DFT results

We ran PBE on monoclinic Ge3Si3N8 (No. 6) (+2.4% (100) biaxial strain) and found that its volume is 12.1 Å³ per atom.
When monoclinic GeSi2N4 (No. 6) (-0.8% (100) biaxial strain) is calculated with PBE, the longest distance from Ge to its first shell of neighbours is 1.869 Å and the strain normal to the (100) plane is 0.614 %.
When orthorhombic Ti3MoCo2 (No. 42) (+2% [100] uniaxial strain) is calculated with PBE, the volume is 14.5 Å³ per atom.
We ran MACE-MPA-0 (machine-learned potential) on HfGe2Si3N8 (C2) and found that its volume is 11.2 Å³ per atom.
We ran PBE+U on tetragonal FeAs2F12 (No. 122) and found that its largest spin moment on one atom is 3.810 μB.
When orthorhombic Nb2CN (No. 74) is calculated with PBEsol, the density is 8.154 g/cm³, the mean distance to the nearest neighbour is 2.180 Å, the lattice constant a is 6.252 Å, the lattice constant b is 8.836 Å and the lattice constant c is 6.248 Å.
We ran PBE+D3(BJ) on hexagonal SnReS2Se2 (No. 187) and found that its density is 6.979 g/cm³, its mean distance to the nearest neighbour is 2.565 Å, its lattice constant a is 3.489 Å, its lattice constant c is 11.90 Å and its mean distance from the Sn site to its 6 nearest neighbours is 2.597 Å.
We ran PBE on monoclinic In2Ga3AlN6 (No. 6) (+0.75% (001) biaxial strain) and found that its energy relative to the unstrained cell is 1.335 meV/atom and its mean in-plane stress, positive in tension is 2.330 GPa.
We ran PBEsol on triclinic Y2Sc2InN5 (No. 1) (P1 ordering, 63% unlike pairs) and found that its density is 5.894 g/cm³, its mean distance to the nearest neighbour is 2.274 Å, its lattice constant a is 5.706 Å, its lattice constant b is 6.637 Å and its lattice constant c is 7.384 Å.
When orthorhombic Na2Bi2S3Se (No. 44) (-1.6% [001] uniaxial strain) is calculated with mBJ (remark: doubtful: the k-points may have missed a band edge, or a crossing of bands), the calculated smallest direct gap is 1.222 eV.
When trigonal Pt3Se4Te2 (No. 156) (+1% (0001) biaxial strain) is calculated with rev-vdW-DF2, the lattice constant a is 3.931 Å, the lattice constant c is 14.82 Å, the density is 9.678 g/cm³, the mean distance to the nearest neighbour is 2.606 Å, the shortest distance from Te to its first shell of neighbours is 2.660 Å and the longest distance from Te to its first shell of neighbours is 2.666 Å.
We ran MACE-MPA-0 (machine-learned potential) on TaW5Mo2 (Pm) (-1% biaxial strain in the (010) plane) and found that its energy relative to the unstrained cell is 5.435 meV/atom and its mean in-plane stress, positive in tension is -5.490 GPa.
We ran PET-OMAD-S (machine-learned potential) on GaAl3P2As2 (Pm) (+2.4% uniaxial strain along [001]) and found that its volume is 21.8 Å³ per atom.
As measured, FePd (CuAu type, P4/mmm) has an ordered moment of 2.9 μB (for Fe, ordered state). When rhombohedral iron palladium (No. 166) is calculated with PBE, the density of states within about 0.2 eV of the Fermi level is 0.841 states/eV per atom, the mean Fermi velocity is 3.894 10⁵ m/s, the spin polarisation near the Fermi level is -67.93 % and the largest spin moment on one atom is 2.929 μB.
We ran SevenNet-l3i5 (machine-learned potential) on Co4N (Pm-3m) (+2.4% uniaxial strain along [111]) and found that its volume is 10.4 Å³ per atom.
We ran PBEsol on orthorhombic MoCrO6 (No. 38) and found that its hole mass (harmonic mean over directions) is 1.483 m_e.